Calculated properties

With transition-state theory on r2SCAN+rVV10, we obtain for the reaction O-H* + MoO2Cl2 → O-MoO2Cl* + HCl at a full inhibitor layer of butyltrihydroxysilane (bound by Si(nBu)(OH)3 + H* → SiC4H11O2* + H2O; 2.8 per nm²), less one molecule per cell, on amorphous SiO2 with 4.1 OH per nm² (1.45 nm² cell, gas at 10 Pa) (remark: not checked against measurements; one patch of a glass that a learned potential made; the slab has a lower form; with estimated vibrations) a log10 of the net rate per site in s⁻¹ at 250 °C, for this reaction in the absence of competing ones of 4.1, a log10 of the net rate per site in s⁻¹ at 400 °C, for this reaction in the absence of competing ones of 3.2 and a log10 of the net rate per site in s⁻¹ at 550 °C, for this reaction in the absence of competing ones of 2.4.